Calculated properties

ThHgF6 (P21/m, #11) by r2SCAN → mean atomic volume 13.5 A^3/atom
InY2 (P63/mmc, #194) by r2SCAN → modulus of rigidity (G) 30 GPa, E 76 GPa